Calculated properties

Calculations on a surface O atom (bonded to O and 3 Hf; 4.7 Å below the adsorbate-free surface's top heavy atom; one of 2 alike) beside reacted F2 (split into 2 × F (on Hf)) on amorphous HfO2 surface at a coverage of 6.7 F atoms per nm² (surface concentration Γ = 0.84 nm⁻²) with r2SCAN ΔSCF on r2SCAN+rVV10 geometries (remark: its lab check passed, but had no case like this; one small patch, and a learned potential made the glass; the surface is metastable, as it has a lower form; other products may be lower; less sure, as electrons probably drifted into a level that the hole pulls down) yield a binding energy E_b of the oxygen 1s level with respect to the vacuum level of the surface without adsorbates (calibrated to one measured line) of 538.08 eV, an O 1s binding energy shift relative to the substrate peak of 2.45 eV and a final-state component of the O 1s CLS (referenced to the substrate line) of 0.10 eV.
With PBEsol ΔSCF on r2SCAN+rVV10 geometries, we obtain for a surface O atom (bonded to Ti, and to Ti of the adsorbate; accepting an H bond from O; 0.1 Å above the adsorbate-free surface's top heavy atom) beside the adsorbed product of the step O-Ti(NMe2)3* + O3 → O-Ti(NMe2)2(NMeCH2-OOOH)* (earlier: Ti(NMe2)4 binds at O-H and loses NMe2 as HNMe2) on hydroxylated anatase TiO2(001) surface (4.7 terminal OH/nm²) (surface concentration Γ = 0.78 nm⁻²) (remark: its lab check passed, but had no case like this; the real surface's full reconstruction is left out; the product may have lower forms) a binding energy E_b of the oxygen 1s level with respect to the vacuum level of the surface without adsorbates (calibrated to one measured line) of 535.68 eV and an O 1s binding energy shift relative to the substrate peak of 0.00 eV.
With PBEsol ΔSCF on r2SCAN+rVV10 geometries, we obtain for a surface O atom (bonded to Si, and to O of the adsorbate; 2.0 Å below the adsorbate-free surface's top heavy atom) beside adsorbed atomic O on amorphous SiO2 with 4.1 F per nm² (coverage 0.69 per nm²) (remark: its lab check passed, but had no case like this; one small patch, and a learned potential made the glass; the surface is metastable, as it has a lower form; a bond of the surface opens; less sure, as electrons probably drifted into a level that the hole pulls down) a binding energy E_b of the oxygen 1s level with respect to the vacuum level of the surface without adsorbates (calibrated to one measured line) of 539.59 eV and an O 1s binding energy shift relative to the substrate peak of 0.82 eV.
With PBEsol ΔSCF on r2SCAN geometries, we obtain for an added O atom (bonded to 6 Ti at 2.22 to 2.25 Å; 3.5 Å into the electrode from the electrode's outer plane that the polarization points towards) at O on N's site (3.5 Å into the electrode from the electrode's outer plane that the polarization points towards) in a stack of orthorhombic Hf0.5Zr0.5O2 between TiN(111) electrodes with 5.6 more O per nm² (remark: atoms' shifts narrowly missed their lab check; one small model of the interface; the oxide has a head-to-head domain wall) a Fermi-level-referenced O 1s binding energy (calibrated with one measured line) of 531.33 eV.
Calculations on a surface O atom (bonded to 2 Ta, and to Al of the adsorbate; 1.7 Å below the adsorbate-free surface's top heavy atom) beside the adsorbed product of the step O-AlMe(OiPr)* + H2O → O-Al(OH)(OiPr)* + CH4 (earlier: AlMe2(OiPr) monomer binds at O-H and loses Me as CH4) on amorphous Ta2O5 with 4.7 OH per nm² (coverage 0.79 per nm²) with PBEsol ΔSCF on r2SCAN+rVV10 geometries (remark: its lab check passed, but had no case like this; one small patch, and a learned potential made the glass; the surface is metastable, as it has a lower form; the product may have lower forms) yield a binding energy E_b of the oxygen 1s level with respect to the vacuum level of the surface without adsorbates (calibrated to one measured line) of 535.44 eV and an O 1s binding energy shift relative to the substrate peak of 0.10 eV.
Calculations on an O atom (bonded to 2 H, and to Cu of the surface) of intact adsorbed H2O on bare Cu(100) (coverage 0.99 per nm²) with r2SCAN ΔSCF on r2SCAN+rVV10 geometries yield an O 1s BE (vs. E_F, one-point calibration to experiment) of 533.38 eV.
With r2SCAN ΔSCF on r2SCAN+rVV10 geometries, we obtain for an O atom (bonded to C; accepting an H bond from O) of intact adsorbed CoCp(CO)2 on hydroxylated monoclinic ZrO2 (-111) facet with 4.5 μ-OH groups per nm² (surface concentration Γ = 0.75 nm⁻²) (remark: its lab check passed, but had no case like this) a binding energy E_b of the oxygen 1s level with respect to the vacuum level of the surface without adsorbates (calibrated to one measured line) of 538.63 eV, an O 1s binding energy shift relative to the substrate peak of 3.97 eV, an O 1s CLS in the initial-state approximation, relative to the substrate peak of 3.10 eV and a final-state component of the O 1s CLS (referenced to the substrate line) of 0.87 eV.
Calculations on a surface O atom (bonded to Al, and to Si of the adsorbate; level with the adsorbate-free surface's top heavy atom) beside reacted SiH2Cl2 (split into ClH2Si (on O) and Cl (with no bond to the surface)) on AlN(0001) slab with a mixed top termination of 75% Al–OH and 25% Al–H2O (surface concentration Γ = 1.00 nm⁻²) with PBEsol ΔSCF on r2SCAN+rVV10 geometries (remark: its lab check passed, but had no case like this; the slab has an unscreened polarization field; the surface is metastable, as it has a lower form; the slab's own field lowers the top's lines by roughly 0.55 eV against the substrate's; other products may be lower) yield a binding energy E_b of the oxygen 1s level with respect to the vacuum level of the surface without adsorbates (calibrated to one measured line) of 535.69 eV.
Calculations on a surface O atom (bonded to H and Zn, and to Ga of the adsorbate; 0.6 Å above the adsorbate-free surface's top heavy atom) beside the adsorbed product of the step O-H* + Ga(NMe2)3 → O-Ga(NMe2)2* + HNMe2 on hydroxyl-terminated wurtzite ZnO(0001) with bridging OH at a surface density of 5.6 nm⁻² (surface concentration Γ = 0.92 nm⁻²) with r2SCAN ΔSCF on r2SCAN+rVV10 geometries (remark: its lab check passed, but had no case like this; the slab has an unscreened polarization field; the slab's own field lowers the top's lines by roughly 0.2 eV against the substrate's; the product may have lower forms) yield a binding energy E_b of the oxygen 1s level with respect to the vacuum level of the surface without adsorbates (calibrated to one measured line) of 535.05 eV, an O 1s binding energy shift relative to the substrate peak of 1.77 eV and an O 1s CLS in the initial-state approximation, relative to the substrate peak of 0.57 eV.
With HSE06 ΔSCF on r2SCAN+rVV10 geometries, we obtain for a surface O atom (bonded to 2 H and In; donating an H bond to Cl, donating an H bond to O; 0.6 Å above the adsorbate-free surface's top heavy atom) beside reacted HCl (split into Cl (on In) and H (on O)) on OH-terminated bixbyite In2O3(111) with a bridging OH density of 3.4 nm⁻² (surface concentration Γ = 0.56 nm⁻²) (remark: its lab check passed, but had no case like this; other products may be lower) a binding energy E_b of the oxygen 1s level with respect to the vacuum level of the surface without adsorbates (calibrated to one measured line) of 537.80 eV and an O 1s binding energy shift relative to the substrate peak of 3.97 eV.
With PBEsol ΔSCF on r2SCAN geometries, we obtain for an O atom (bonded to 3 Al at 1.74 to 1.90 Å; 3.6 Å into the amorphous Al2O3 from the electrode's outer plane) in a stack of TaN(001)/a-Al2O3/TaN(001) stack (remark: atoms' shifts narrowly missed their lab check; one small model of the interface; the stack has a lower, rebuilt form; the oxide's binding energies are probably too high) a Fermi-level-referenced O 1s binding energy (calibrated with one measured line) of 532.31 eV.
With RPBE ΔSCF on r2SCAN+rVV10 geometries, we obtain for an O atom (in CO; bonded to C; one of 2 alike) of the adsorbed product of the step Co(C5H5)(CO)* → Co(C5H5)* + CO* (earlier: CoCp(CO)2 dissociates at its bond to CO) on pristine Pt(111) (surface concentration Γ = 0.94 nm⁻²) (remark: its lab check passed, but had no case like this; the program warned about the relaxation's electronic state; the product may have lower forms) an O 1s BE (vs. E_F, one-point calibration to experiment) of 530.42 eV.